With MACE-MPA-0+D3(BJ) (machine-learned potential), we obtain for BaZnOSe (space group P6₃mc, #186) a lowest optical phonon frequency at Γ (imaginary shown as negative) of 46.86 cm^-1.